Computed values

DFT (r2SCAN) run on CsYMo₂O₈(101̄) (space group P2/c), outermost layer a half-occupied layer of O, subsurface O finished: γ_surf = 0.39 J m-2
hybrid DFT (HSE06) run on Sb₀.₇₅Bi₁.₂₅S₃ (space group Pnma), random solid solution finished: calculated band gap including spin-orbit coupling = 1.57 eV, calculated minimum direct energy gap = 2.03 eV, calculated bowing constant of the band gap = 0.32 eV, SOC-corrected bandgap bowing parameter = 0.54 eV
hybrid DFT (HSE06) run on hafnon (hafnium silicate), hydrogen–hydrogen defect pair (Hᵢ–Hᵢ) finished: pair binding energy (Fermi energy at the valence band edge, > 0 is attractive) = -0.25 eV, pair binding energy (Fermi energy at mid-gap, > 0 is attractive) = -0.25 eV, pair binding energy (Fermi energy at the conduction band edge, > 0 is attractive) = 0.03 eV, pair binding energy (neutral pair from neutral constituents, > 0 is attractive) = 4.25 eV
r²SCAN+rVV10 with HSE06 band edges run on In₂AgPSe₂ (space group I4̄m2), samarium at the silver position (remark: further charges may be stable; 4f levels left out) finished: (+1/+2) thermodynamic transition level above the valence band edge = 0.82 eV, (+1/+2) thermodynamic transition level below the conduction band edge = 0.04 eV, (0/+1) thermodynamic transition level above the valence band edge = 0.85 eV, (0/+1) thermodynamic transition level below the conduction band edge = 0.01 eV